Simulation summary

* In2Ga2P3Sb (Cmm2): r2SCAN longitudinal sound velocity v_l (polycrystalline) 4.936 km s⁻¹, speed of sound (shear waves, polycrystal) 2.803 km s⁻¹, θ_D^el 317.4 K
* LaPdCuZn (R3m), biaxially strained by -3.6% in the (11-20) plane, cell otherwise fixed: HSE06 calculated E_g 0.00 eV
* LuAlBr6 (C2): r2SCAN+D3(BJ)-ATM+SOC (remark: doubtful) harmonic mean of the directional hole effective masses 0.916 mₑ
* Ba6InGaO10 (I-42m), biaxially strained by +1.5% in the (001) plane: r2SCAN lowest optical phonon frequency at Γ (imaginary shown as negative) -56.27 cm-1